AgCaFTe (space group P4/nmm); AM05; computed minimum direct energy gap: 1.247 eV